| crystal | symmetry | system | method | result | expt. |
|---|---|---|---|---|---|
| Ba2OTe | P4/nmm, No. 129 | -1% biaxial strain in the (001) plane | hybrid DFT (HSE06) | calculated min. direct gap 2.641 eV; 50th-percentile optical transition energy 6.476 eV; elastic strain energy 2.283 meV per atom; ⟨σ∥⟩ (tension positive) -1.071 GPa | unstrained Ba2OTe (P4/nmm): optical gap = 3.0 eV (approximate value) |
| Pb3MoO6 | C2/m, No. 12 | -3% biaxial strain in the (001) plane, other dimensions held | DFT (r2SCAN) | calculated E_gap 1.09 eV | - |
| Cr8Al | I4/mmm, No. 139 | - | PET-OMat-S (machine-learned potential) | volume per atom 11.8 Å^3/atom | - |
| CsRbPdSi2 | P3m1, No. 156 | - | DFT (PBEsol) | compression modulus 19 GPa | - |